Calculated properties

Calculations on Cu2In2Se3S (space group C2) with PBE0-1/3 yield a formation energy referenced to the I4̄2d phases of CuInSe₂ and CuInS₂ of 2.810 meV atom⁻¹.